Computed values

Cd₄HgS₄Te (Cm, no. 8), +1.6% (001) biaxial strain, out-of-plane dimension fixed; HSE06; computed smallest direct gap: 0.987 eV; mean in-plane stress, positive in tension: 1.802 GPa
HSbS2 (C2/m); SCAN; computed smallest direct gap: 1.697 eV
Ge2ZnO3 (P21/m); r²SCAN0; computed smallest direct gap: 2.451 eV
Pt5S8Se2 (P-3m1), +2% uniaxial strain along [1-100]; HSE06+D3; computed smallest direct gap: 1.430 eV; energy relative to the unstrained cell: 3.920 meV/atom; uniaxial stress, positive in tension: 3.387 GPa